DFT-PBE gives a neutral O interstitial in rhombohedral HgIn (space group R$\bar{3}$m) (32-site supercell) a density of states within about 0.4 eV of the Fermi level of 0.399 states/eV per atom.

DFT-r2SCAN predicts that orthorhombic TiSi (space group Cmmm) has a density of states within about 0.4 eV of the Fermi level of 0.550 states/eV per atom.

LAK gives cubic Sr$_2$ZrNbO$_6$ (space group Fm$\bar{3}$m) a density of states within about 0.4 eV of the Fermi level of 0.217 states/eV per atom.

vdW-DF-C09 predicts that Br substituting for Se (4-fold site) in tetragonal CsAg$_4$Se$_3$ (space group P4/mmm) (on 1 of 12 sublattice sites) has a density of states within about 0.4 eV of the Fermi level of 0.312 states/eV per atom.

DFT-r2SCAN predicts that Ni substituting for Si (next to 2 Mo, 5 Si and 3 W) in monoclinic W$_2$MoSi$_6$ (space group C2/m) (on 1 of 30 sublattice sites) has a density of states within about 0.4 eV of the Fermi level of 0.258 states/eV per atom.

GFN1-xTB (tight binding) gives Cl substituting for Se in trigonal NbSSe (space group P$\bar{3}$m1) (on 1 of 8 sublattice sites) a density of states within about 0.4 eV of the Fermi level of 0.896 states/eV per atom.

DFT (LDA) gives the neutral vacancy in α-Zr (space group P6$_3$/mmc) (36-site supercell) a density of states within about 0.4 eV of the Fermi level of 1.162 states/eV per atom.

DFT-r2SCAN gives trigonal PtCu (space group P3m1) a density of states within about 0.4 eV of the Fermi level of 0.546 states/eV per atom.

DFT (LDA) predicts that trigonal NiCuAl (space group P3m1) has a density of states within about 0.4 eV of the Fermi level of 0.577 states/eV per atom.

PBE+D3(BJ) gives neutral antisite Te on the Hf sublattice in trigonal HfTe$_2$ (space group P$\bar{3}$m1) (27-site supercell) a density of states within about 0.4 eV of the Fermi level of 0.272 states/eV per atom.

RPBE predicts that monoclinic PdPt$_2$Ni$_3$Ge$_2$Si (space group Pm) has a density of states within about 0.4 eV of the Fermi level of 0.312 states/eV per atom and an energy of mixing from Pt3Ni3Ge2Si and Pd3Ni3Ge2Si in the Pm structure of -13.38 meV/atom.

DFT-PBE gives Zn substituting for Ni in tetragonal FeCo$_2$Ni (space group P4/mmm) (25% Zn doping) a density of states within about 0.4 eV of the Fermi level of 0.922 states/eV per atom, a spin polarisation near the Fermi level of -52.57 %, a net spin moment of the cell of 24.66 μB and a largest spin moment on one atom of 2.647 μB.